PET-OMAD-S (machine-learned potential) predicts that ordered In0.5Ga0.5N [P3m1, no. 156] (-3% axial strain along [0001] at fixed cross-section) (remark: without LO-TO splitting) has a highest-frequency Γ mode without LO–TO splitting of 671 cm-1.
HSE predicts that Sc2VZn [P4/mmm] (on the lattice of Sc2NbZn) (remark: doubtful) has a Fermi-surface average of v_F of 3.579 10⁵ m/s.
PET-OMat-S (machine-learned potential) predicts that K3HCl2 [P-3m1, no. 164] (uniaxial strain ∥ [11-20]: -1.5%) has an atomic volume of 29.5 Å³ per atom.
rVV10 predicts that arsenic(III) sulfide [Pmn21, no. 31] has a theoretical density of 3.080 g/cm3, an average nearest-neighbor distance of 2.318 Å, a cell length a of 11.52 Å, a cell length b of 5.339 Å, a lattice parameter c of 4.315 Å and a mean bond length between the As site and its 3 nearest neighbours of 2.327 Å. Measurements on As2S3 (phase not stated) find a density of 3490 kg/m³.
r²SCAN gives Ag2PbSnS2Se2 [C2, no. 5] a theoretical density of 6.053 g/cm3, an average nearest-neighbor distance of 2.526 Å, a cell length a of 10.77 Å, a cell length b of 7.283 Å, a lattice parameter c of 6.939 Å and a β (conventional cell) of 129.7 deg.
r²SCAN predicts that ScGa2N3 [Imm2, no. 44] has a lowest ω_opt(Γ) (< 0 if imaginary) of 170.3 cm-1, an average high-frequency dielectric constant of 5.884 and a direction-averaged n(0) of 2.426.
PET-OMat-S (machine-learned potential) gives ScPSe [I4/mmm, no. 139] a lowest ω_opt(Γ) (< 0 if imaginary) of -217.6 cm-1.
r²SCAN predicts that SrCaAuGa [R3m, no. 160] (using the SrCaRhGa cell parameters) has a bulk resistivity at room temperature of 48.3 μΩ·cm.
HSEsol predicts that YO2 [P-1] has a computed band gap of 0.00 eV.
TM gives CoIn4 [Ccce, no. 68] (using the CoSn4 cell parameters) (remark: doubtful) a spin polarisation of the electronic states near the Fermi level of -19.69 % and a maximum site-projected spin moment of 0.473 Bohr magnetons.
DFT-LDA predicts that ordered MgSe0.8Te0.2 [R3m, no. 160] has a computed band gap of 1.42 eV.
mBJ predicts that Mg5ZnO6 [R32, no. 155] (-1% isotropic strain within the (0001) plane) has a computed E_g (direct) of 4.928 eV.